Compound	Space group	Case	Functional	Cell volume per atom [Å^3/atom]
AlScIn4N6	P3m1	under 20 GPa	PET-OMat-S (machine-learned potential)	13.2